When a Ga atom (neighbours O at 1.81, 1.82, 1.86 and 1.88 Å; nearest metal Ga at 2.76 Å; 7.75 Å from the defect) at an O vacancy holding one H (charge 0; as H on metal; the missing O was bonded to 2 Ga and 1 Zn; nearest metals Ga at 1.8 Å, Ga at 1.8 Å, Zn at 2.2 Å, Ga at 3.0 Å and Zn at 3.1 Å) in amorphous ternary oxide containing gallium and zinc in a mole ratio of 2 to 1 is calculated with r2SCAN (remark: not checked against measurements; a learned potential made the glass; this method's Ga and In couplings were 30 to 70% too small in two measured radicals; the isotropic part lacks core polarization; this form is never the stable one in HSE06), the a_iso for ⁶⁹Ga is 34.4 MHz, the principal hyperfine parameter Aii(⁶⁹Ga), smallest by absolute value is 33.1 MHz, the intermediate-magnitude principal component of the gallium-69 hyperfine interaction is 33.5 MHz and the principal ⁶⁹Ga HFCC (largest in magnitude) is 36.7 MHz.
We ran HSE06 on r2SCAN geometries on a Ga atom (neighbours O at 1.81, 1.88 and 1.93 Å; nearest metal Ga at 2.79 Å; 1.62 Å from the defect) with the most spin in its sphere at an O vacancy with one H 3.0 Å away (charge 0; as H on metal; the missing O was bonded to 3 Ga; the metals nearest to the vacant site are Ga at 1.6 Å, Ga at 1.8 Å, Ga at 2.2 Å, Ga at 3.5 Å and Ga at 3.5 Å) in amorphous ternary oxide containing indium and gallium in a mole ratio of 1 to 5 (remark: not checked against measurements; a learned potential made the glass; this method's Ga and In couplings were 30 to 70% too small in two measured radicals; the isotropic part lacks core polarization; this form is never the stable one in HSE06) and found that its a_iso for ⁶⁹Ga is 2078 MHz, its principal hyperfine parameter Aii(⁶⁹Ga), smallest by absolute value is 2005 MHz, its intermediate-magnitude principal component of the gallium-69 hyperfine interaction is 2008 MHz and its principal ⁶⁹Ga HFCC (largest in magnitude) is 2222 MHz.
We ran HSE06 on r2SCAN geometries on a Ga atom (neighbours O at 1.84, 1.88, 1.92 and 1.99 Å; nearest metal Ga at 2.72 Å; 1.82 Å from the defect) at an O vacancy with one H 2.5 Å away (charge 0; as H on metal; the missing O was bonded to 3 Ga; the metals nearest to the vacant site are Ga at 1.8 Å, Ga at 1.8 Å, Ga at 2.5 Å, Ga at 3.1 Å and Ga at 3.4 Å) in Ga2O3 in the amorphous state (remark: not checked against measurements; a learned potential made the glass; this method's Ga and In couplings were 30 to 70% too small in two measured radicals; the isotropic part lacks core polarization; this form is never the stable one in HSE06) and found that its a_iso for ⁶⁹Ga is 332 MHz, its principal hyperfine parameter Aii(⁶⁹Ga), smallest by absolute value is 308 MHz, its intermediate-magnitude principal component of the gallium-69 hyperfine interaction is 311 MHz and its principal ⁶⁹Ga HFCC (largest in magnitude) is 376 MHz.